{"formula": "Bi incorporated on the As sublattice at the In0.5Al0.5As-on-In0.5Ga0.5As(001) interface", "case": "0.72×10¹⁴ per cm²", "xc": "r²SCAN", "segregation energy (from the interior of In0.5Ga0.5As) [eV]": 0.00, "segregation energy (from the interior of In0.5Al0.5As) [eV]": -0.19, "shift of the band offsets (In0.5Al0.5As less In0.5Ga0.5As) [eV]": 0.00}
{"formula": "Al substituting for Ge at the interface between GeO2 and the Ge(001) substrate", "case": "1.55×10¹⁴ per cm²", "xc": "r²SCAN", "remark": "a nearly equal site gives another shift; a lone dopant may differ; an idealized interface; this method failed its lab check", "segregation energy (from the interior of Ge) [eV]": -2.78}
{"formula": "interstitial O at the NiSi0.5Ge0.5(010)/Si0.5Ge0.5(001) interface", "case": "1.62×10¹⁴ per cm²", "xc": "r²SCAN", "remark": "another sort of site lies lower; an idealized interface; this method failed its lab check", "segregation energy (from the interior of Si0.5Ge0.5) [eV]": -0.38, "segregation energy (from the interior of NiSi0.5Ge0.5) [eV]": -2.77, "partition energy (inside NiSi0.5Ge0.5 less inside Si0.5Ge0.5) [eV]": 2.39}
{"formula": "In0.5Al0.5As on InP(001) with Cu incorporated interstitially at the interface", "case": "1.43×10¹⁴ per cm²", "xc": "r²SCAN", "segregation energy (from the interior of InP) [eV]": -0.01, "segregation energy (from the interior of In0.5Al0.5As) [eV]": -0.03, "partition energy (inside In0.5Al0.5As less inside InP) [eV]": 0.02}
{"formula": "H as an interstitial at the interface of Si0.75Ge0.25 on Si(001)", "case": "1.69×10¹⁴ per cm²", "xc": "r²SCAN", "remark": "the alloy is an ordered stand-in", "segregation energy (from the interior of Si) [eV]": -0.02, "segregation energy (from the interior of Si0.75Ge0.25) [eV]": -0.03, "partition energy (inside Si0.75Ge0.25 less inside Si) [eV]": 0.01}
{"formula": "Cl interstitial at the Er3Si5(0001)/Si(111) interface", "case": "1.3×10¹⁴ per cm²", "xc": "r²SCAN", "remark": "another sort of site lies lower; a lone dopant may differ; an idealized interface; this method failed its lab check", "segregation energy (from the interior of Si) [eV]": -3.13, "segregation energy (from the interior of Er3Si5) [eV]": -0.73, "partition energy (inside Er3Si5 less inside Si) [eV]": -2.41, "shift of the electron barrier (doped less clean) [eV]": 0.03}
{"formula": "substitutional O on the As site at the Pd(001)/GaAs(001) interface", "case": "0.78×10¹⁴ per cm²", "xc": "r²SCAN", "remark": "an idealized interface; this method failed its lab check on Si and Ge", "segregation energy (from the interior of GaAs) [eV]": -1.65, "shift of the electron barrier (doped less clean) [eV]": -0.11}
{"formula": "interstitial Cl at the PtSi(110)/Si0.5Ge0.5(111) interface", "case": "1.25×10¹⁴ per cm²", "xc": "r²SCAN", "remark": "a lone dopant may differ; an idealized interface; this method failed its lab check", "segregation energy (from the interior of Si0.5Ge0.5) [eV]": -2.64, "segregation energy (from the interior of PtSi) [eV]": -4.86, "partition energy (inside PtSi less inside Si0.5Ge0.5) [eV]": 2.23}
{"formula": "F as an interstitial at the interface of Mo(110) on 4H-SiC(0001)", "case": "0.61×10¹⁴ per cm²", "xc": "r²SCAN", "remark": "another sort of site lies lower; the contact is strongly strained; the reference site may not be converged; an idealized interface; this method failed its lab check on Si and Ge", "segregation energy (from the interior of 4H-SiC) [eV]": -3.89, "segregation energy (from the interior of Mo) [eV]": -4.17}
{"formula": "C in place of Si at the interface of NiSi(101) on Si(111)", "case": "1.95×10¹⁴ per cm²", "xc": "r²SCAN", "remark": "another sort of site lies lower; a lone dopant may differ; an idealized interface; this method failed its lab check", "segregation energy (from the interior of Si) [eV]": -0.62, "segregation energy (from the interior of NiSi) [eV]": -2.36, "partition energy (inside NiSi less inside Si) [eV]": 1.73, "shift of the electron barrier (doped less clean) [eV]": 0.20}
{"formula": "hydrogen in an interstitial site at the Si(001)/C49-TiSi2(010) interface", "case": "1.69×10¹⁴ per cm²", "xc": "HSE", "remark": "another sort of site lies lower; the contact is strongly strained; an idealized interface; the same calculation in r2SCAN failed its lab check", "segregation energy (from the interior of Si) [eV]": -1.64, "segregation energy (from the interior of C49-TiSi2) [eV]": -0.94, "partition energy (inside C49-TiSi2 less inside Si) [eV]": -0.71}
{"formula": "Pt in place of Co at the interface of CoSi2(001) on Si(001), sevenfold", "case": "1.69×10¹⁴ per cm²", "xc": "HSE", "remark": "the contact is strongly strained; an idealized interface; the same calculation in r2SCAN failed its lab check", "segregation energy (from the interior of CoSi2) [eV]": -0.46}
{"formula": "B in place of Si at the interface of NiSi(010) on Si(001)", "case": "1.69×10¹⁴ per cm²", "xc": "r²SCAN", "remark": "an idealized interface; this method failed its lab check", "segregation energy (from the interior of Si) [eV]": -1.14, "segregation energy (from the interior of NiSi) [eV]": -1.42, "partition energy (inside NiSi less inside Si) [eV]": 0.28, "shift of the electron barrier (doped less clean) [eV]": 0.11}
{"formula": "H as an interstitial at the interface of NiSi(101) on Si(111)", "case": "1.95×10¹⁴ per cm²", "xc": "HSE", "remark": "an idealized interface; the same calculation in r2SCAN failed its lab check", "segregation energy (from the interior of Si) [eV]": -1.81, "segregation energy (from the interior of NiSi) [eV]": -0.96, "partition energy (inside NiSi less inside Si) [eV]": -0.85, "shift of the electron barrier (doped less clean) [eV]": 0.30}
{"formula": "Al in place of Si at the interface of PtSi(001) on Si(001)", "case": "0.84×10¹⁴ per cm²", "xc": "HSE", "remark": "an idealized interface; the same calculation in r2SCAN failed its lab check", "segregation energy (from the interior of Si) [eV]": -2.23, "segregation energy (from the interior of PtSi) [eV]": 0.18, "partition energy (inside PtSi less inside Si) [eV]": -2.40, "shift of the electron barrier (doped less clean) [eV]": -0.15}
{"formula": "interfacial Pt_Ti in Ti5Si3(0001)/Si(111)", "case": "1.95×10¹⁴ per cm²", "xc": "HSE", "remark": "another sort of site lies lower; the contact is strongly strained; a lone dopant may differ; an idealized interface; the same calculation in r2SCAN failed its lab check", "segregation energy (from the interior of Ti5Si3) [eV]": -1.19}
{"formula": "Pt in place of Ti at the interface of C49-TiSi2(021) on Si(110)", "case": "1.19×10¹⁴ per cm²", "xc": "HSE", "remark": "another sort of site lies lower; a nearly equal site gives another shift; the contact is strongly strained; an idealized interface; the same calculation in r2SCAN failed its lab check", "segregation energy (from the interior of C49-TiSi2) [eV]": -1.84}
{"formula": "indium replacing germanium or silicon at the interface of C49-TiSi2(010) on Si0.5Ge0.5(001)", "case": "1.62×10¹⁴ per cm²", "xc": "r²SCAN", "remark": "a nearly equal site gives another shift; an idealized interface; this method failed its lab check", "segregation energy (from the interior of Si0.5Ge0.5) [eV]": -0.96, "segregation energy (from the interior of C49-TiSi2) [eV]": -1.34, "partition energy (inside C49-TiSi2 less inside Si0.5Ge0.5) [eV]": 0.38}
{"formula": "interfacial Sc_Ni in NiSi(100)/Si(111)", "case": "0.65×10¹⁴ per cm²", "xc": "r²SCAN", "remark": "another sort of site lies lower; the contact is strongly strained; an idealized interface; this method failed its lab check", "segregation energy (from the interior of NiSi) [eV]": -1.34}
{"formula": "Al_Si at the NiSi(010)/Si(001) interface", "case": "1.69×10¹⁴ per cm²", "xc": "r²SCAN", "remark": "an idealized interface; this method failed its lab check", "segregation energy (from the interior of Si) [eV]": -1.54, "segregation energy (from the interior of NiSi) [eV]": -0.17, "partition energy (inside NiSi less inside Si) [eV]": -1.37, "shift of the electron barrier (doped less clean) [eV]": 0.01}
{"formula": "N in place of Si at the interface of NiSi2(110) on Si(110)", "case": "0.8×10¹⁴ per cm²", "xc": "r²SCAN", "remark": "another sort of site lies lower; an idealized interface; this method failed its lab check", "segregation energy (from the interior of Si) [eV]": -1.27, "segregation energy (from the interior of NiSi2) [eV]": -1.30, "shift of the electron barrier (doped less clean) [eV]": 0.10}
{"formula": "Ga in place of Ge or Si at the interface of Si0.5Ge0.5 on Si(111)", "case": "0.65×10¹⁴ per cm²", "xc": "r²SCAN", "remark": "the alloy is an ordered stand-in", "segregation energy (from the interior of Si) [eV]": -0.22, "segregation energy (from the interior of Si0.5Ge0.5) [eV]": 0.07}
{"formula": "N incorporated on the As sublattice at the In0.25Ga0.75As-on-GaAs(001) interface", "case": "1.56×10¹⁴ per cm²", "xc": "HSE", "segregation energy (from the interior of GaAs) [eV]": -0.15, "segregation energy (from the interior of In0.25Ga0.75As) [eV]": 0.00, "partition energy (inside In0.25Ga0.75As less inside GaAs) [eV]": -0.15, "shift of the band offsets (In0.25Ga0.75As less GaAs) [eV]": 0.04}
{"formula": "Mg in place of Si at the interface of GaP on Si(001)", "case": "1.69×10¹⁴ per cm²", "xc": "r²SCAN", "segregation energy (from the interior of Si) [eV]": -1.33, "shift of the band offsets (GaP less Si) [eV]": 0.47}
{"formula": "Sn_Si at the PtSi(110)/Si(111) interface", "case": "1.3×10¹⁴ per cm²", "xc": "HSE", "remark": "an idealized interface; the same calculation in r2SCAN failed its lab check", "segregation energy (from the interior of Si) [eV]": -0.95, "segregation energy (from the interior of PtSi) [eV]": -1.15, "partition energy (inside PtSi less inside Si) [eV]": 0.20, "shift of the electron barrier (doped less clean) [eV]": -0.03}
{"formula": "interfacial selenium impurity on silicon lattice sites, epitaxial NiSi2(111) on Si(111), type A", "case": "1.95×10¹⁴ per cm²", "xc": "HSE", "remark": "a lone dopant may differ; an idealized interface; the same calculation in r2SCAN failed its lab check", "segregation energy (from the interior of Si) [eV]": -1.18, "segregation energy (from the interior of NiSi2) [eV]": -1.23, "partition energy (inside NiSi2 less inside Si) [eV]": 0.04, "shift of the electron barrier (doped less clean) [eV]": -0.38}
{"formula": "substitutional B impurity (Ge or Si site) at the SiO2/Si0.75Ge0.25(001) interface", "case": "1.66×10¹⁴ per cm²", "xc": "r²SCAN", "remark": "an idealized interface; this method failed its lab check", "segregation energy (from the interior of Si0.75Ge0.25) [eV]": -0.43}
{"formula": "CoSi2(110)/Si(110) interface with Ge substituted for Si", "case": "1.59×10¹⁴ per cm²", "xc": "r²SCAN", "remark": "the contact is strongly strained; an idealized interface; this method failed its lab check", "segregation energy (from the interior of Si) [eV]": -0.01, "segregation energy (from the interior of CoSi2) [eV]": -0.67, "partition energy (inside CoSi2 less inside Si) [eV]": 0.66}
{"formula": "tin impurity on the Si site at the C49 TiSi2(010)/Si(001) interface", "case": "1.69×10¹⁴ per cm²", "xc": "HSE", "remark": "the contact is strongly strained; an idealized interface; the same calculation in r2SCAN failed its lab check", "segregation energy (from the interior of Si) [eV]": -0.30, "segregation energy (from the interior of C49-TiSi2) [eV]": -1.54, "partition energy (inside C49-TiSi2 less inside Si) [eV]": 1.24}
{"formula": "substitutional Cd impurity (Al or Ga site) at the Al0.25Ga0.75As/GaAs(001) interface", "case": "0.78×10¹⁴ per cm²", "xc": "r²SCAN", "segregation energy (from the interior of GaAs) [eV]": 0.02, "segregation energy (from the interior of Al0.25Ga0.75As) [eV]": -0.02}
{"formula": "Sn in place of Si at the interface of β-Si3N4 on Si(111)", "case": "0.49×10¹⁴ per cm²", "xc": "r²SCAN", "remark": "a nearly equal site gives another shift; an idealized interface; this method failed its lab check", "segregation energy (from the interior of Si) [eV]": -0.42, "segregation energy (from the interior of β-Si3N4) [eV]": -3.85, "potential step from the dopant (rise of Si3N4's bands against Si's) [eV]": -0.01}
{"formula": "Se_Ge at the NiGe(101)/Ge(111) interface", "case": "1.79×10¹⁴ per cm²", "xc": "HSE", "remark": "the reference site may not be converged; an idealized interface; the same calculation in r2SCAN failed its lab check", "segregation energy (from the interior of Ge) [eV]": -2.77, "segregation energy (from the interior of NiGe) [eV]": -1.57, "partition energy (inside NiGe less inside Ge) [eV]": -1.20}